Computed values

a Cu₂SiO₃(110) slab (Cmc2₁) (4.7 Å thick layer) was studied in DFT (PBEsol), where its VBM depth below vacuum equals 5.93 eV.